First-principles data

Compound & Symmetry & Method & Aggregate shear-wave velocity V$_S$ [km/s] & Debye temperature from elastic wave velocities [K] \\
\hline
ordered Rb$_2$Se$_{0.25}$S$_{0.75}$ & Pm-3m & PBE & 1.587 & 152.8 \\
CdAlCrS$_4$ & Imma & r2SCAN+rVV10 & 3.006 & 374.3 \\
Cd$_3$ZnTeSe$_3$ & R3m & PET-OMAD-S (machine-learned potential) & 1.737 & 191.3 \\
VMoH & Cm & PBE & 3.318 & 504.1 \\
MgZnSn2O6 & R3 & LDA & 3.398 & 506.1 \\
MgZnSc$_2$Al$_2$O$_8$ & Imm2 & rigid-ion Morse (force field) & 4.452 & 672.8 \\
CdMgZn$_2$S$_3$Se & Cm & PET-OMAD-S (machine-learned potential) & 2.338 & 278.4 \\
ordered Mg$_{0.75}$Cd$_{0.25}$O & P3m1 & PBEsol & 2.992 & 427.2 \\
NaLi3Cl4 & Pm-3m & PBEsol & 3.090 & 389.8 \\
Ge2SnSiO8 & Immm & rigid-ion Morse (force field) & 4.862 & 752.5 \\
Mg$_4$ZnCd$_2$O$_7$ & Cm & SevenNet-l3i5 (machine-learned potential) & 3.530 & 528.0 \\
ScInGa2Al4P8 & Pm & GFN1-xTB (tight binding) & 2.932 & 349.1 \\